First-principles data

Ni5SiTe2 in I4/mmm by r2SCAN+rVV10 → shear modulus 40 GPa, Young's modulus 96 GPa